First-principles data

- Hf24O64PbSi7 [P-42m, tetragonal]: r2SCAN meta-GGA volume 10.7 Å³ per atom
- B2FeMn2 [Cmmm, orthorhombic]: r2SCAN meta-GGA volume 9.1 Å³ per atom
- B144Mg15N16Sr [R3m, rhombohedral]: r2SCAN meta-GGA volume 7.9 Å³ per atom
- TaNi5 [Cmmm]: r2SCAN meta-GGA volume 11.5 Å³ per atom
- NaS2Tl3 [Pmc21, orthorhombic]: r²SCAN+rVV10 volume 26.7 Å³ per atom
- Bi3InTe6 [R3m, rhombohedral]: r²SCAN+rVV10 volume 34.2 Å³ per atom
- BiNaS2 [R-3m, rhombohedral]: r²SCAN+rVV10 volume 23.5 Å³ per atom
- rock-salt CaSe: r2SCAN meta-GGA volume 26.1 Å³ per atom